When RbTlBa2Cl6 [R3] is calculated with PET-OMAD-S (machine-learned potential), the lowest q = 0 optical phonon frequency ν_opt (minus sign if imaginary) is 39.50 cm^-1.
When ordered In0.25Al0.75Se [P63mc] is calculated with r2SCAN+D3(BJ), the lowest q = 0 optical phonon frequency ν_opt (minus sign if imaginary) is 12.20 cm^-1.
When indium suboxide [P63mc] (with the lattice vectors of Sc2O) is calculated with MACE-MPA-0 (machine-learned potential), the lowest q = 0 optical phonon frequency ν_opt (minus sign if imaginary) is -134.8 cm^-1.
When YScCO [P63mc] is calculated with DFT-PBEsol, the lowest q = 0 optical phonon frequency ν_opt (minus sign if imaginary) is 77.07 cm^-1.